Computed values

an Al vacancy near the interface of pseudomorphic Al0.5Ga0.5N on GaN(0001), 6.0 Å into the Al0.5Ga0.5N from interface 2, the N face, (000-1), of GaN against Al0.5Ga0.5N, at a site bonded to 4 N / HSE (remark: one site in one model; this method missed its lab check) / effective U for charge state -1: 0.43 eV / effective U for charge state -2: 0.27 eV